Computed values

Compound  Space group  Case  Method  Remark  Result
m-HfO2  -  N substituting for O adjacent to Ti substituting for Hf, charge +2, spin 1/2, on the O site with 3 Hf at a mean 2.08 Å, about C1 symmetry, nucleus: Ti with 6 O at 1.92 to 2.26 Å and 1 N at 2.01 Å, part of the defect, 2.01 Å from the atom with the most spin  HSE06  -  net spin on the atom (in its Voronoi cell) -0.036 electrons; net s spin on the atom (in its PAW sphere) -0.001 electrons; net p spin on the atom (in its PAW sphere) -0.002 electrons; net d spin on the atom (in its PAW sphere) -0.038 electrons
Ti substituting for Si at the (111) twin boundary in MnP-type NiSi  -  one solute atom per 1.14 nm²  PBEsol  not checked against measurements; the cut leaves faces that lie above the crystal's plain ones  Rice-Wang change in the work of separation per solute atom (negative if embrittling) (solute at its most stable site on either fracture surface) -0.29 eV
AlN  -  O substituting for N adjacent to Zr substituting for Al, charge -1, spin 1/2, about Cs symmetry, nucleus: Al with 3 N at 1.93 to 1.96 Å, 2.7 Å from the atom with the most spin  r²SCAN on HSE06 geometries  the isotropic part lacks core polarization  isotropic ²⁷Al hyperfine coupling a -107 MHz; axial ²⁷Al hyperfine coupling b (A∥ = a + 2b) -6.53 MHz
alpha-quartz GeO2  P3121, No. 152  Y substituting for Ge, μ_tot(q = 0) = 1 μB, μ_tot(q = -1) = 0 μB  HSE06  the same atoms are lower as another defect; such energies were too low in their lab check  vertical emission energy if radiative (electron capture at charge 0) 1.85 eV; vertical photoionization energy (electron release from charge -1) 4.87 eV; vertical emission energy if radiative (hole capture at charge -1) 0.72 eV; vertical photoionization energy (hole release from charge 0) 3.73 eV
monoclinic ZrO2  P21/c  Au on Zr's site, charge 0, spin 1/2, about C1 symmetry, nucleus: O with 1 Au at 1.98 Å and 2 Zr at 2.11 to 2.16 Å, 2.78 Å from the atom with the most spin  HSE06  this charge is never the stable one  net p spin on the atom (in its PAW sphere) 0.016 electrons
InP  F-43m  ordered alloy with Bi on 1 of 8 P sites, neutral In8P7Bi cell of symmetry F-43m, in tension along [111], other stresses relaxed  r²SCAN  -  volume change (at 15% tensile strain) 10.3 %; volume change (at 16.2% tensile strain) 11.5 %; volume change (at 17.5% tensile strain) 12.8 %
diffusion of the pair of substitutional Zn and a vacancy on Al sites along the Σ3 (111)[1-10] symmetric tilt grain boundary in CsCl-type IrAl  -  -  r²SCAN  not checked against measurements  segregation energy from the same defect in bulk IrAl (negative if bound) 2.06 eV
w-GaN(0001) capacitor (V(110) electrodes, shorted, V = 0)  -  8 cation planes, bcc V adopting the film's in-plane lattice, monodomain film  RPBE on r²SCAN+rVV10 geometries  the same calculation in r2SCAN+rVV10 missed its lab check; an interface reacted; a band edge is near the Fermi level in r2SCAN+rVV10, so carriers may spill into the film; includes any change in the interface's bonding  change in the electron barrier on polarization switching (pointing away from the electrode minus toward it) -1.08 eV
CH2CNCCH* fragmentation step giving CHCN* + CH2C* on a CoSi2(110) slab with an Co/Si mixed termination  -  -  r²SCAN+rVV10//rev-vdW-DF2  not checked against measurements  reaction energy (each species adsorbed separately) 0.32 eV
the reaction Si2H6* → 2 SiH3* on Ni-terminated δ-Ni2Si(100) (axes b < a < c) precovered with 2.9 PF3 per nm²  -  1.05 nm² cell  optB88-vdW//rev-vdW-DF2  the same calculation in rev-vdW-DF2 missed its lab check on clean surfaces' barriers; the layer rearranges into a higher form than its reference, and a lower one may exist; it may split as it lands; the barrier may be too high, as the path starts above the reactants' lowest state; the saddle has no imaginary mode on a rigid slab; the barrier may be too low, as DFT didn't follow the whole path; an earlier saddle may be higher  activation barrier from the adsorbed reactant 0.88 eV
elementary step SiH2I2* → SiH2I* + I* on NbSi2(10-12) (Si termination) with CH3 pre-adsorbed at 7.8 per nm²  -  cell cross-section 1.53 nm^2  rev-vdW-DF2  this method missed its lab check on clean surfaces' barriers; the saddle has no imaginary mode on a rigid slab; the surface itself rearranges; the layer rearranges into a higher form than its reference, and a lower one may exist; may include a further rebuilding of the surface; an earlier saddle may be higher; it binds differently on the clean surface  energy of the transition state less that on the clean surface, both relative to the gas 2.02 eV
pristine anatase TiO2(001)  -  etch step (*Cl)2(*O)TiCl2 → the surface without it + TiCl4(g) (TiCl4 leaving; once the site has reacted with 4 HCl), 1.28 nm^2 surface supercell  r²SCAN+rVV10  not checked against measurements; other bonds change too; the surface is metastable, as it has a lower form  reaction energy (to the separated products) 2.05 eV; desorption energy of the gaseous product 0.95 eV
transfer of one hydrogen atom from AlH(CH3)2* to the surface, leaving Al(CH3)2*, on Al/Co-terminated CoAl(110) at an initial coverage of 14.3 Al* per nm²  -  cell cross-section 0.91 nm^2  harmonic transition-state theory on rev-vdW-DF2  this method missed its lab check on clean surfaces' barriers; an adsorbed state may be short-lived  log10 of the backward rate constant in s⁻¹ (300 °C, per site at unit coverages) 12.2
a single P adatom on bare NiAl(110)  -  -  rev-vdW-DF2  the same calculation in r2SCAN+rVV10 missed its lab check on barriers  hopping diffusion barrier in the easiest direction 0.645 eV
product complex of the gas-phase abstraction Ir(Me-amd)(CO)2 + NH2 → Ir(CH3NC(CH3)NCH2)(CO)2 + NH3  -  doublet; Me-amd: N,N'-dimethylacetamidinate  ωB97X-D3(BJ)  -  C-H distance (bond that the reaction breaks) 2.54 Å; C-H Mayer bond order (bond that the reaction breaks) 0.00; N-H distance (bond that the reaction forms) 1.02 Å; N-H Mayer bond order (bond that the reaction forms) 0.96
Si0.5Ge0.5(100) with Si–OH and Ge–H on every dimer, alternating sides along the dimer row  -  C atom (in C2H5Zn; bonded to 2 H, C and Zn) of the adsorbed product of the step O-H* + ZnEt2 → O-ZnEt* + C2H6, surface coverage 0.82 nm⁻²  HSE06 ΔSCF on r²SCAN+rVV10 geometries  not checked against measurements; one random arrangement of the alloy; the product may have lower forms  core-level C 1s binding-energy shift (relative to C bonded to 2 H, C and Zn in gaseous ZnEt2) -0.53 eV